First-principles data

At the r2SCAN level, a (010)-oriented surface of orthorhombic Ti₃Sb [No. 67] shows a surface energy per unit area of 1.5 J m-2.
At the r2SCAN level, a (101̄0)-oriented surface of hexagonal TiMoC₂ [No. 194] shows a surface energy per unit area of 2.8 J m-2.
According to r2SCAN, a (112̄2)-oriented surface of hexagonal TaMo₃N₆ [No. 193] has a surface energy per unit area of 1.9 J m-2.
At the r2SCAN+rVV10 level, a (010)-oriented surface of orthorhombic Ga₄AsPS₃ [No. 29] shows a surface energy per unit area of 0.7 J m-2.
According to r2SCAN+rVV10, the (01-12) surface of Ba6AgS5 [P-3m1] has a surface energy per unit area of 0.6 J m-2.
At the r2SCAN level, a (101̄0)-oriented surface of hexagonal PdPt₃Pb₄ [No. 194] shows a surface energy per unit area of 0.8 J m-2.
At the r2SCAN+rVV10 level, a (100)-oriented surface of orthorhombic CsAgZrTe₂S [No. 62] (remark: may be polar) shows a surface energy per unit area of 0.6 J m-2.
According to PBEsol, a (100)-oriented surface of cubic BaCuSi [No. 198] has a surface energy per unit area of 0.8 J m-2.
According to r2SCAN, a (011̄2)-oriented surface of rhombohedral Sc₂Mo₃O₁₂ (scandium molybdate) [No. 167] (remark: may be polar) has a surface energy per unit area of 1.4 J m-2.
At the r2SCAN+rVV10 level, a (203̄)-oriented surface of monoclinic TaOI₃ (tantalum oxytriiodide) [No. 12] shows a surface energy per unit area of 0.2 J m-2.
According to r2SCAN, the (111) surface of ScMgPt2 [Fm-3m] has a surface energy per unit area of 1.5 J m-2.
According to r2SCAN+rVV10, a (100)-oriented surface of monoclinic PdSeS [No. 4] has a surface energy per unit area of 0.2 J m-2.